| crystal | system | functional | remark | mean effective co-ordination number of indium | average In bond length [Å] | average net Bader charge per In atom [e] | shortest In–In distance [Å] | shortest In–V_O distance [Å] | average change in the vectors between bonded atoms far from any dopant [Å] |
|---|---|---|---|---|---|---|---|---|---|
| isolated slab with 6 metal-atom layers built from bulk ferroelectric Pca21 HfO2 in the (001) orientation | polar axis ∥ c, 1×2 cell (52 Å²), per cell: 2 OH⁻ added on the (+) face, as many H⁺ on the (−) face, 2 mid-film Hf replaced by In, 1 O vacancy | r2SCAN+rVV10 | not checked against measurements | 5.7 | 2.172 | 1.97 | 3.35 | 1.98 | 0.14 |